Calculated properties

rhombohedral Os₅Pd₂ in #166
functional: r2SCAN
energy of formation: 0.1 eV per atom

tetragonal HgZn₁₅Ga₂Al₂S₁₆Cl₁₂(001) slab in #81
functional: r²SCAN+rVV10
semilocal electron affinity: 4.19 eV
semilocal ionisation energy: 6.25 eV

rocksalt MgSe in #225
functional: r2SCAN
shear modulus: 47 GPa
Young's modulus: 113 GPa

Ga2Al4O9 in P-3c1, neutral O vacancy, O-rich
functional: HSE06
defect formation energy: 5.9 eV

NaLiAl3SbTe4 in P1
functional: r²SCAN+rVV10
energy of formation: -0.6 eV per atom

rhombohedral ordered HgTe₀.₅Se₀.₅ in #160
functional: r²SCAN+rVV10
net moment: 0.0 μB per atom

hexagonal ordered Ti₅Ge₁.₅Si₁.₅(112̄2) slab in #189
functional: r2SCAN
surface energy: 2.1 J/m²

monoclinic Ac₄Ga₂PN₅ in #15
functional: r²SCAN+rVV10
density: 8.41 g/cm³
energy above competing phases: 122 meV/atom
cohesive energy: 5.22 eV/atom

tetragonal Cd₅Sn₃Ge₂N₁₀ in #82
functional: r2SCAN
net moment: 0.0 μB per atom

triclinic NbReO₆ in #2
functional: r²SCAN+rVV10
shear modulus: 55 GPa
Young's modulus: 134 GPa

orthorhombic PdSe₂ in #61
functional: r²SCAN+rVV10
density: 6.67 g/cm³
energy above competing phases: 8 meV/atom
cohesive energy: 3.58 eV/atom
states at Fermi level: 0.04 per eV per atom
lab value: density 6.77 g/cm³ (distorted pyrite-type orthorhombic)

Sr2AuO3 in C2/m
functional: r²SCAN+rVV10
energy of formation: -2.1 eV per atom

trigonal Mg₂BiI in #156
functional: r²SCAN+rVV10
density: 5.02 g/cm³
cohesive energy: 2.47 eV/atom

orthorhombic ordered W₀.₅Mo₀.₅Se₂ in #51
functional: r²SCAN+rVV10
bulk modulus: 51 GPa

rhombohedral Sr₄PdSe₃ in #166
functional: r²SCAN+rVV10
shear modulus: 27 GPa
Young's modulus: 68 GPa

alpha-SrTa₂O₆
functional: HSE06
computed least direct gap: 4.86 eV
computed band gap with spin-orbit coupling: 4.84 eV
lab value: band gap 4.4 eV (orthorhombic)